| crystal | symmetry | system | theory | remark | result |
|---|---|---|---|---|---|
| Mg₂Zn₃SeS₄ | I-4m2, tetragonal | Mg monovacancy | r2SCAN with HSE06 band edges | further charges may be stable | unpaired electrons (charge +2) 0.00; unpaired electrons (charge 0) 0.00; unpaired electrons (charge -1) 1; unpaired electrons (charge -2) 0.00 |
| rock-salt strontium telluride | Fm-3m, cubic | La replacing Sr, under the most favorable growth conditions for the defect | r2SCAN+rVV10 with HSE06 band edges | further charges may be stable | formation energy with Fermi level in mid gap -0.58 eV |
| vacancy-ordered double perovskite cesium tellurium chloride(111) | - | CsCl₃-terminated, with Te beneath | r2SCAN+rVV10 | - | tensile surface stress averaged over directions 0.0 N/m |
| diamond cubic Si | Fd-3m | Al on Si's site next to Sb on Si's site | HSE06 | shallow levels aren't counted | only stable charge 0 e |
| IGZO | P2/m, monoclinic | complex formed by H at an interstitial site and F at an interstitial site, ordered alloy phase | PBE0 | - | transition level above valence band (+1/0) 0.94 eV |
| SrLaPd4In2 | P-6m2 | (10-10) surface, ending in SrPd2 over LaPd2 | r2SCAN | - | work function 3.2 eV |
| hafnium oxide | Pca2₁, orthorhombic | complex formed by Y replacing Hf and Ta replacing Hf | r2SCAN | - | metastable transition level above valence band (-1/-2) 4.55 eV |
| Cu2HfTe2S | C2/m | Al on Hf's site, in the growth that favours it most | r2SCAN with HSE06 band edges | - | formation energy with Fermi level in mid gap 0.72 eV |
| m-zirconia | - | complex formed by H at an interstitial site and C replacing O | r2SCAN | - | transition level above valence band (+3/+1) 1.87 eV; transition level above valence band (+1/-1) 2.16 eV; transition level above valence band (-1/-3) 4.17 eV |
| Ca₄Si₂O₇F₂ | P2₁/c, monoclinic | H at an interstitial site | r2SCAN with HSE06 band edges | - | transition level above valence band (+1/-1) 4.17 eV; transition level below conduction band (+1/-1) 2.29 eV |
| Y4PdAu3 | Pmm2 | (001) surface, ending in Y over Au and Pd | r2SCAN | - | work function 3.1 eV |
| hafnium cobalt phosphide Hf₄CoP | P4/mcc, tetragonal | (100) facet, terminated by half a layer of P, with Hf beneath | r2SCAN | - | outer atoms move out from slab middle (P) -0.27 Å |
| ZnMnSiO₄(010) | Cmcm, orthorhombic | terminated by half a layer of O, with Zn beneath | r2SCAN+U | - | outer atoms move out from slab middle (O) -0.04 Å |
| scandium oxide Sc₅O₂ | C2/c, monoclinic | - | r2SCAN | - | volume 17 Å³ per atom |
| Eu₃Ag₂ intermetallic | P4/mbm, tetragonal | (100) facet, terminated by half a layer of Eu, with Ag beneath | r2SCAN | - | moment within spheres of topmost atoms (Eu) 7.04 μB |
| iridium silicide Ir₃Si₅ | P2₁/c, monoclinic | (010) facet, terminated by half a layer of Ir₂Si₂, with Si, 2 Ir, Si, Si, 2 Si, 2 Ir, Si, Si, Ir, 2 Si, 2 Si, Ir, Si, Si, 2 Ir, 2 Si, Si, Si, 2 Ir, Si, Ir₂Si₂ and Si beneath, from the bulk band edges | HSE06 | - | ionization potential 5.0 eV |
| Ba₃Si₂As₄ | C2/c, monoclinic | Sn replacing As, crystallographic site 8f, atomic coordinates (0.25, 0.2, 0.29) | r2SCAN+rVV10 with HSE06 band edges | further charges may be stable | zero phonon line (hole capture at charge -1) 1.00 eV; relaxation energy (hole capture at charge -1) 0.21 eV; mean phonon energy (hole capture at charge -1) 25 meV; lower bound on the Huang Rhys factor (hole capture at charge -1) 8.6; classical barrier to nonradiative capture (hole capture at charge -1) 0.74 eV; emission peak if radiative (hole capture at charge -1) 0.79 eV |
| diamond-cubic germanium | - | complex formed by a substitutional S dopant and a substitutional In dopant | HSE06 | - | binding energy (positive if they attract) (Fermi level at the valence band's top) 1.30 eV; binding energy (positive if they attract) (Fermi level at mid-gap) 1.22 eV; binding energy (positive if they attract) (between neutral defects) 1.49 eV |
| alpha-quartz silica | - | complex formed by Cu at an interstitial site and Hf replacing Si | r2SCAN | - | transition level above valence band (+2/+1) 0.59 eV |
| zirconium tetrafluoride(110) | P2₁/c, monoclinic | terminated by half a layer of F, with F, half a layer of F and F beneath, from the bulk band edges | r2SCAN | - | electron affinity 4.9 eV |
| 3R-gallium selenide | - | H at an interstitial site | HSE06 | - | transition level above valence band (+1/-1) 0.80 eV; transition level below conduction band (+1/-1) 1.03 eV |
| 8H-silicon carbide | P6₃mc, hexagonal | Si monovacancy, Wyckoff site 2b, x = 1/3, y = 2/3, z = 0.12 | HSE06 | - | transition level above valence band (+2/+1) 1.47 eV; transition level below conduction band (+2/+1) 1.19 eV |
| yttrium rhodium silicide YRh₄Si₂ | Pnma, orthorhombic | (100) facet, Rh-terminated, with Y beneath | r2SCAN | - | outer atoms move out from slab middle (Rh) -0.06 Å |
| V2Te3Se | Pm | - | r2SCAN+rVV10 | - | exfoliation energy 23.7 meV/Å²; exfoliation energy 92 meV/atom; layer states at Fermi level 0.34 per eV per atom; layer step in vacuum level 0.33 eV; layer net moment 2.8 μB per formula unit |